First-principles data

When La5YN5 [C2/m] is calculated with DFT (r2SCAN), the position of the reflectivity dip is 690 nm and the reflectivity at the dip is 16 %.